- ZrS2 [P63mc], +1% biaxial strain in the (0001) plane: HSE06+D3 strain component in the direction normal to (0001) -0.481 %